| Formula | Case | Theory | Remark | Result |
|---|---|---|---|---|
| bare β-Ga2O3 (010) surface | O atom (bonded to H and C; donating an H bond to O) of intact adsorbed acetylacetone (enol), coverage = 0.73/nm2 | PBEsol ΔSCF on r²SCAN+rVV10 geometries | not checked against measurements; the surface is metastable, as it has a lower form; at best metastable, as a reacted form is lower; a bond of the surface opens | O 1s core-level shift (CLS) vs. O bonded to H and C in gas-phase Hacac -1.32 eV |
| subsurface interstitial B under the Al/Ru-terminated RuAl(110) surface | 1.3 B atoms/nm², most stable site up to 2.15 Å deep | rev-vdW-DF2 | - | z(B) − z(top atoms of clean surface) -0.83 angstrom; minimum B–Ru interatomic distance 2.06 angstrom; minimum B–Al interatomic distance 2.08 angstrom; q_Bader(B) -0.73 e |